First-principles data

We ran LAK on r2SCAN geometries on a Ga atom (neighbours O at 1.82, 1.83 and 1.89 Å; H at 1.59 Å; nearest metal In at 3.19 Å; 1.59 Å from the defect) at an O vacancy holding one H (charge +1; as H on metal; the missing O was bonded to 2 In and 1 Ga; nearest metals Ga at 1.8 Å, In at 2.3 Å, In at 2.4 Å, Ga at 3.3 Å and Zn at 3.4 Å) in amorphous InGaZnO4 with a low mass density of 4.75 g cm⁻³ (remark: such values missed their lab check; a learned potential made the glass) and found that its quadrupole coupling C_Q of ⁷¹Ga is 12.2 MHz and its field-gradient asymmetry η is 0.30.

We ran HISS on interstitial H in amorphous In-Ga-Zn-O with an In:Ga:Zn atomic ratio of 3:2:1 (174-atom model no. 6) (remark: a learned potential made the glass; not checked against measurements) and found that its transition level below conduction band (+1/-1, between each charge's most stable site, counting only the hydride at -1) is -0.66 eV and its transition level below conduction band (+1/-1, between each charge's most stable site) is -0.51 eV.

We ran transition-state theory on r2SCAN+rVV10 on bis(ethylcyclopentadienyl)ruthenium adsorbed on a full inhibitor layer of butylphosphonic acid (bound by BuPO3H2 → PC4H10O3* + ½ H2; 5.7 per nm²), less one molecule per cell, on bare (0001) face of ruthenium (lateral cell area 1.57 nm², under 10 Pa of gas) (remark: not checked against measurements; the reference layer relaxed to a lower form; with estimated vibrations) and found that its log10 of the equilibrium fractional coverage by the intact molecule, ignoring reactions (250 °C) is -8.4.

When an interstitial O2 molecule in 1:3:6 amorphous In-Ga-Zn oxide (ratio In:Ga:Zn) (adjacent to a void, where the 0 charge state is a spin-triplet O2 molecule with one O coordinated to Zn at 2.32 Å and the other to no cation) is calculated with HSE06 (relaxed in HSE06) (remark: a learned potential made the glass; not checked against measurements, and a related check on crystals missed; one site in one model), the transition level below conduction band (0/-1) is 1.19 eV.

When tetragonal (P42/nmc) HfO2 doped with 3.12 at.% Te (cation basis) (σ = 0, single SQS configuration, Hf31TeO64) is calculated with r2SCAN+rVV10 (remark: this method missed its lab check; the tetragonal cell is distorted, and is tetragonal only on average; the cell is held, and may deform if free; linear only in small fields; functionals disagree widely; the atoms moved further after the cell was relaxed, which leaves some stress), the mean static permittivity (at fixed strain) is 57.3, the lowest principal static permittivity (at fixed strain) is 19.3, the middle principal static permittivity (at fixed strain) is 66.5 and the highest principal static permittivity (at fixed strain) is 86.0.

When the splitting of surface-bound MoO((CH3)3CN) into surface-bound MoO and (CH3)3CN fragments on the (321) face of molybdenum is calculated with harmonic transition-state theory on rev-vdW-DF2 (remark: this method missed its lab check on barriers), the log10 of the forward rate constant in s⁻¹ (200 °C) is 4.8, the log10 of the forward rate constant in s⁻¹ (300 °C) is 6.2, the log10 of the forward rate constant in s⁻¹ (400 °C) is 7.3 and the log10 of the backward rate constant in s⁻¹ (300 °C, per site at unit coverages) is 6.2.

When the gas-phase dissociative ionization e⁻ + SnHMe3 → SnMe3 + H⁺ + 2 e⁻ is calculated with ωB97M-V//ωB97X-D3(BJ) (remark: not checked against measurements), the thermochemical threshold energy at 0 K is 16.70 eV.

When interstitial H in amorphous In-Ga-Zn oxide (In:Ga:Zn = 2:2:1) (168-atom sample no. 5) is calculated with HSE06 (remark: a learned potential made the glass; the activation energy is too high, to judge by measurements), the long-range migration barrier from the deepest site (charge +1) is 1.43 eV.

We ran PBE0-D3(BJ)//ωB97X-D3(BJ) on the gas-phase dissociative electron attachment e⁻ + NEtMe → C2H5⁻ + NMe (parent molecule: ethylmethylaminyl radical) (remark: not checked against measurements) and found that its thermochemical threshold energy at 0 K is 3.43 eV.

When interstitial Cl diffusion in TiAl3 (space group No. 139) (along [001], the slowest diffusion direction) is calculated with PBEsol + harmonic transition-state theory on rescaled r2SCAN geometries and vibrations (remark: not checked against measurements; most of the impurity would be trapped at vacancies, so a measured diffusivity would be lower), the log10 of the diffusivity in m²/s (100 °C) is -14.5, the log10 of the diffusivity in m²/s (400 °C) is -10.6, the log10 of the diffusivity in m²/s (800 °C) is -8.8, the activation energy of diffusion (Arrhenius slope at 400 °C) is 0.64 eV and the log10 of the diffusion prefactor D0 in m²/s (400 °C) is -5.8.

We ran rev-vdW-DF2 on the reaction CH2NH2* → CH2* + NH2* on Hf/N-terminated HfN(100) (remark: this method missed its lab check; the program warned about an electronic state) and found that its activation barrier from the adsorbed reactant is 1.12 eV.

We ran LAK with a full core hole on r2SCAN geometries on an O atom (neighbours Ga at 1.84 Å (which has 4 O), Zn at 1.97 Å (4 O), In at 2.21 Å (6 O)) in amorphous InGaZnO_x (In/Ga/Zn molar ratio 3/1/1) (defect-free quenched configuration #3, spectral broadening 1 eV, measured ZnO peak used as the energy calibration standard) (remark: not checked against measurements; a learned potential made the glass) and found that its peak cross-section of the O K-edge absorption (1st of 4 peaks) is 1.00 Mb, its peak cross-section of the O K-edge absorption (2nd of 4 peaks) is 0.72 Mb, its peak cross-section of the O K-edge absorption (3rd of 4 peaks) is 0.71 Mb and its peak cross-section of the O K-edge absorption (4th of 4 peaks) is 0.62 Mb.

When gas-phase negative ion formation via e⁻ + RuCl2Br2 → RuCl2Br⁻ + Br is calculated with CCSD(T)//ωB97X-D3(BJ) (remark: not checked against measurements; some of this molecule's thresholds have a large triples correction), the thermochemical threshold energy at 0 K is -1.87 eV.

We ran r2SCAN on interstitial Ir in amorphous Al2O3 (in charge state +1, mean value across supercells) (remark: a learned potential made the glass) and found that its Bader charge of Ir (at the start of migration) is 0.25 e, its net spin moment (at the start of migration) is 0 μB, its distance from Ir to its nearest atom (at the start of migration) is 2.05 Å and its strain energy of the glass (at the start of migration) is 2.08 eV.

When missing O atom near the interface of amorphous HfO2 with amorphous SiO2 (1.2 Å into the amorphous HfO2 from interface 1, total charge 0, reaction: the O vacancy + H2 → 2 H on its cations) is calculated with RPBE (remark: one path at one site in one model; the H2 is bound to the site; not checked against measurements), the forward barrier is 0.13 eV, the reverse barrier is 1.77 eV and the reaction energy (final less initial state) is -1.64 eV.

When antipolar orthorhombic (Pbca) ZrO2 with Ni on 3.12% of the cation sites and compensating vacancies on 1.56% of the O sites (stress-free, one quasi-random Zr31NiO63 cell) is calculated with LDA (remark: not checked against measurements), the energy relative to the polar Pca21 phase is -4.1 meV per formula unit.

When O vacancy with added H near the amorphous HfO2/amorphous InGaZn4O7 interface (z = 0.9 Å into amorphous InGaZn4O7, with z = 0 at interface 2) is calculated with HISS (remark: one site in one model; the passivant doesn't stay bonded at the defect; includes a wider rearrangement of the stack; not checked against measurements), the binding energy (positive if bound) relative to a free H atom (charge +1 before and after) is 3.92 eV and the binding energy (positive if bound) relative to a free H atom (Fermi level at the CBM of amorphous InGaZn4O7) is 2.73 eV.

We ran ωB97M-V/C-PCM//B3LYP-D4 on the reaction HBr + In(OH)2(SbH2)(H2O) → InBr(OH)2(H2O) + SbH3 in aqueous solution (undissociated solutes at 1 mol L⁻¹ in pure water, no explicit solvent molecules) (remark: checked against only a few measurements) and found that its Gibbs energy of reaction at 25 °C is -48.5 kJ/mol.

When diffusion of Ir-site Cr via Ir vacancies in fcc Ir (path: the lowest for long-range travel) is calculated with PBEsol (remark: a rival form or path lies close; this method missed its lab check), the lowest principal value of the saddle's elastic dipole less the ground state's orientation average (positive if it expands the crystal) is 0.3 eV, the middle principal value of the saddle's elastic dipole less the ground state's orientation average (positive if it expands the crystal) is 4.9 eV and the highest principal value of the saddle's elastic dipole less the ground state's orientation average (positive if it expands the crystal) is 16.6 eV.

We ran PBE0-D3(BJ)//ωB97X-D3(BJ) on the homogeneous gas reaction in which GeCl4 and AlH3 swap ligands to yield GeHCl3 and AlH2Cl (remark: not checked against measurements) and found that its reaction enthalpy at 298 K is -103.6 kJ/mol.

When the gas-phase dissociative electron attachment e⁻ + GeMeF → GeMe⁻ + F is calculated with PBE0-D3(BJ)//ωB97X-D3(BJ) (remark: not checked against measurements), the thermochemical threshold energy at 0 K is 4.46 eV.

We ran LDA on MgO:Be (rock salt, 2 Be_Mg in 16 f.u.) (model: one quasi-random cell, film orientation: (111), biaxial strain: -2%, space group: P1) (remark: not checked against measurements) and found that its strain energy relative to the stress-free cell is 16.8 meV per formula unit and its mean in-plane stress (positive if tensile) is -7.9 GPa.

When an inhibitor layer of CF3COOH (bound by CF3COOH → C2O2F3* + ½ H2) on clean TiN(100) (1.78 nm² surface unit cell) is calculated with optB88-vdW//r2SCAN+rVV10 (remark: r2SCAN+rVV10 missed its lab check on layers' densities and losses), the saturation coverage (until sites run out or further molecules gain over 2.0 eV less than the first) is 5.6 molecules per nm².

When interstitial H in amorphous In-Ga-Zn-O with an In:Ga:Zn atomic ratio of 1:2:1 (EF at CBM, ½H2 as reference state, 171-atom structure no. 3) is calculated with HSE06 (relaxed in HSE06) (remark: a learned potential made the glass; not checked against measurements; includes a lasting rearrangement of the glass), the formation energy at the most stable site (charge -1, as a hydroxyl beside two trapped electrons) is 0.41 eV.

We ran transition-state theory on optB88-vdW//r2SCAN+rVV10 on the reaction MoO2Cl2 → MoO2Cl* + Cl* at a full inhibitor layer of acetylacetone (enol) (bound by Hacac → C5H7O2* + ½ H2; 2.7 per nm²), less one molecule per cell, on bare Cu(111) (1.48 nm² cell, gas at 10 Pa) (remark: not checked against measurements; from a constrained structure, not a true saddle; the inhibitors move aside, over an unknown barrier; the product can fall back, so it assumes a further step that takes 1 s; with estimated vibrations) and found that its log10 of the net rate per site in s⁻¹, ignoring competing reactions (250 °C) is 3.3, its log10 of the net rate per site in s⁻¹, ignoring competing reactions (400 °C) is 0.3 and its log10 of the net rate per site in s⁻¹, ignoring competing reactions (550 °C) is -2.1.

When the gas-phase dissociative electron attachment e⁻ + SiH3(CH2tBu) → SiH2(CH2tBu) + H⁻ is calculated with ωB97M-V//ωB97X-D3(BJ) (remark: not checked against measurements), the thermochemical threshold energy at 0 K is 3.18 eV.

When wurtzite ZnO with Mg on 50% of the cation sites ((0001) film at +1% biaxial strain, one quasi-random Zn24Mg24O48 cell) is calculated with LDA (remark: not checked against measurements), the static permittivity perpendicular to c (at fixed strain) is 7.03 and the static permittivity along c (at fixed strain) is 8.34.

When C on O's site next to Ge on Si's site in alpha-quartz SiO2 (space group P3221) (charge -1, spin 1/2, about C1 symmetry, nucleus: O with 2 Si at 1.60 to 1.65 Å, 2.81 Å from the atom with the most spin) is calculated with PBEsol on HSE06 geometries, the isotropic ¹⁷O hyperfine coupling a is -6.46 MHz, the axial ¹⁷O hyperfine coupling b (A∥ = a + 2b) is -5.76 MHz, the quadrupole coupling eQVzz/h of ¹⁷O is -4.74 MHz and the net spin on the atom (in its Voronoi cell) is 0.035 electrons.

We ran r2SCAN on Sr2N (space group R-3m) (r2SCAN structure) (remark: without dispersion, so weakly bound layers or chains may lie too far apart) and found that its product ρλ of resistivity and mean free path (constant mean free path, along a) is 26.1 ×10⁻¹⁶ Ω m², its product ρλ of resistivity and mean free path (constant mean free path, along c) is 281 ×10⁻¹⁶ Ω m² and its product ρλ of resistivity and mean free path (constant mean free path, from the conductivity's mean over directions) is 37.4 ×10⁻¹⁶ Ω m².

When the transition state of the gas-phase reaction MoCp2 + SiH3OH → MoH(OSiH3)Cp2 (triplet path; second reactant: a molecular model of a lone silanol, in its smallest model; surface modeled: silica) is calculated with ωB97X-D3(BJ), the magnitude of the imaginary frequency is 843 cm-1, the total Hirshfeld charge on the first reactant's atoms is 0.52 e and the net spin population on the first reactant's atoms is 1.85.

We ran rev-vdW-DF2//r2SCAN+rVV10 on the reaction Hf(NMe2)4 → C8H23HfN4* + H* (by C-H scission; Hf(NMe2)4 = tetrakis(dimethylamido)hafnium) at a full inhibitor layer of aniline (bound by aniline → aniline*; 1.8 per nm²), less one molecule per cell, on bare (111) face of platinum (1.67 nm² surface unit cell) (remark: not checked against measurements) and found that its transition-state energy (relative to the separated reactants) is -1.01 eV, its activation barrier (from the adsorbed state) is 0.94 eV, its shift of the transition-state energy by the inhibitor (inhibited less uninhibited surface, each at its best site) is 1.76 eV and its reaction energy (from the separated reactants to the adsorbed products) is -1.54 eV.

We ran ωB97M-V//ωB97X-D3(BJ) on the gas-phase ligand exchange In(CH3)3 + SiH2I2 → In(CH3)2I + SiH2ICH3 (remark: not checked against measurements) and found that its activation enthalpy at 298 K (from separated reactants, singlet path) is 64.3 kJ/mol.